At the DFT (PBEsol) level, Au₂CdSiTe₄ in I4̄, tetragonal (constrained to the Au₂ZnSiTe₄ lattice) (remark: without LO-TO splitting) shows a highest optical phonon frequency at Γ of 338 cm^-1.